Simulation summary

Formula; Symmetry; Functional; E_f [eV/atom]
ZrPdNiSn; F-43m; SevenNet-0 (machine-learned potential); -0.59